1. WMoGeSi3 (space group P4/mmm): HISS density of electronic states g(E) within roughly 0.4 eV on either side of the Fermi level 0.061 states/eV per atom